{"compound": "SiMe3(NEt2) adsorbed on amorphous SiO2 with 4.1 OH per nm²", "system": "coverage 0.69 per nm², intact", "method": "HSE06-D3//r2SCAN+rVV10", "remark": "the same calculation in r2SCAN+rVV10 missed its lab check; one small patch, and a learned potential made the glass; the surface is metastable, as it has a lower form; at best metastable, as a reacted form is lower in r2SCAN+rVV10", "electronic adsorption energy ΔE_ads, exothermic negative [eV]": -1.12}